DFT results

With DFT-r2SCAN, we obtain for La$_{2}$ZnGe$_{3}$ (Pmm2, No. 25) a maximum ρλ over the transport axes of 39.7 ×10⁻¹⁶ Ω m².
Calculations on LaAg12 (I4/mmm) with DFT-r2SCAN yield a maximum ρλ over the transport axes of 26.1 ×10⁻¹⁶ Ω m².
With DFT-r2SCAN, we obtain for La6MgZn5 (Immm) a maximum ρλ over the transport axes of 20.2 ×10⁻¹⁶ Ω m².
Calculations on Zr$_{3}$Rh$_{2}$Si$_{4}$ (C2/m, No. 12) with DFT-r2SCAN yield a maximum ρλ over the transport axes of 38.9 ×10⁻¹⁶ Ω m².
Calculations on AuCa2Te (Cmcm, #63) with r²SCAN+rVV10 yield a maximum ρλ over the transport axes of 176 ×10⁻¹⁶ Ω m².
Calculations on SrPt3Au9 (C2/m) with DFT-r2SCAN yield a maximum ρλ over the transport axes of 23.8 ×10⁻¹⁶ Ω m².
Calculations on Sr$_{5}$Ga$_{9}$ (Cmcm, No. 63) with DFT-r2SCAN yield a maximum ρλ over the transport axes of 70.2 ×10⁻¹⁶ Ω m².
With DFT-r2SCAN, we obtain for NbFeRuIr (Pmmm, No. 47) a maximum ρλ over the transport axes of 13.3 ×10⁻¹⁶ Ω m².